formula	symmetry	case	functional	remark	result
a-GaZnO (Ga:Zn = 1:5)	-	O atom (neighbours Ga at 1.92 Å (which has 4 O), Zn at 1.93 Å (4 O), Zn at 2.10 Å (4 O), Zn at 2.13 Å (4 O)), defect-free, melt-quenched sample 5, broadened by 1 eV, energy scale aligned to the experimental peak of ZnO	r²SCAN with half a core hole	not checked against measurements; a learned potential made the glass	peak cross-section of the O K-edge absorption (1st of 2 peaks) 1.14 Mb; peak cross-section of the O K-edge absorption (2nd of 2 peaks) 0.67 Mb
indium(III) phosphide (InP)	F$\bar{4}$3m	periodically ordered alloy containing 1 Sc_In per 8 In lattice sites, neutral In$_7$ScP$_8$ supercell, space group F$\bar{4}$3m	DFT-r2SCAN	good to about 1 Å³	volume change per Sc atom (from the pure host) 1.1 Å³
BN	F-43m	interstitial Si, in the growth that favours it most, with chemical potentials relative to the elements of 0 eV for Si	r²SCAN with HSE06 band edges	a lower state may be missing; the guest may have taken a host atom's site; not checked against measurements	formation energy with Fermi level in mid gap 13.05 eV
pre-reactive complex of the gas-phase protonolysis reaction Ta(N(CH$_3$)$_2$)5 + N$_2$H$_4$ -> Ta(N(CH$_3$)$_2$)4(NH$_2$NH) + HN(CH$_3$)$_2$	-	spin-zero state	ωB97X-D3(BJ)	-	H-N distance (bond that the reaction forms) 2.37 Å; H-N Mayer bond order (bond that the reaction forms) 0.00
InGaZnO$_4$ (amorphous)	-	Zn atom (neighbours O at 1.97, 1.97, 1.99 and 1.99 Å; nearest metal Zn at 2.84 Å; 4.66 Å from the defect) at an O vacancy holding one H (charge 0; as H on metal; the missing O was bonded to 1 In, 1 Ga and 2 Zn; nearest metals Ga at 2.0 Å, Zn at 2.2 Å, In at 2.3 Å, Zn at 2.4 Å and In at 3.5 Å)	DFT-r2SCAN	not checked against measurements; a learned potential made the glass; it may ionize in a larger cell; the isotropic part lacks core polarization; this form is never the stable one in HSE06	isotropic ⁶⁷Zn hyperfine coupling 28.5 MHz; principal ⁶⁷Zn hyperfine value (smallest in size) 27.8 MHz; principal ⁶⁷Zn hyperfine value (middle in size) 27.9 MHz; principal ⁶⁷Zn hyperfine value (largest in size) 29.9 MHz
niobium subnitride (Nb$_2$N)	P$\bar{3}$1m	cadmium impurity atoms dissolved, chemical-potential range limited by precipitation of the pure elements or by vacancies forming spontaneously, without other compounds as competing phases	optB86b-vdW on r²SCAN geometries	not checked against measurements	equilibrium activation energy of diffusion as an interstitial, from its most stable site (Nb-rich) 5.48 eV; equilibrium activation energy of diffusion as an interstitial, from its most stable site (N-rich) 7.06 eV
the reaction CH3CH2NH2* → CH2CH2NH2* + H* on Co/Si-terminated CoSi2(110)	-	-	rev-vdW-DF2	-	C-H distance in the transition state (breaking bond) 1.56 Å; magnitude of the transition state's imaginary frequency (rigid slab) 898 cm-1; net Bader charge on the adsorbate in the transition state -0.26 e; zero-point correction to the forward barrier -0.14 eV
interstitial O near the interface of HfO2 on Si(001)	-	0.9 Å into the Si from interface 2, the lower (001) face of Si against HfO2, bonded to 2 Si at charge 0, bonded to 2 Si at charge -2, Fermi level at the VBM of Si, against O2 molecules	DFT-r2SCAN	one site in one model; not checked against measurements	formation energy (charge 0) -3.59 eV